Simulation summary

We ran r2SCAN+rVV10 on the ligand transfer F* + SiF2Cl2 → Cl* + SiF3Cl, which hands Cl to a top Si atom (originally bonded to 3 O and 1 F) on α-cristobalite SiO2(101) with an F coverage of 4.9 nm⁻² (1.63 nm² slab cell) and found that its length of the new Cl-Si bond in the product is 2.01 Å.